Computed values

Within DFT (r2SCAN), a (100)-oriented spinel Rh2MgO4 surface in Fd-3m (remark: may be polar) is found to have an E_surf of 1.93 J m⁻².
a (10-1)-oriented triclinic CsGe2Br5 surface in P1 was studied in r2SCAN+rVV10, where its E_surf equals 0.21 J m⁻².
Within r2SCAN+rVV10, a (0001)-oriented surface of rhombohedral thallium scandium telluride (TlScTe2) in R-3m is found to have an E_surf of 0.34 J m⁻².
a (110)-oriented tetragonal PtMgTeO6 surface in P42nm was studied in DFT (r2SCAN), where its E_surf equals 1.41 J m⁻².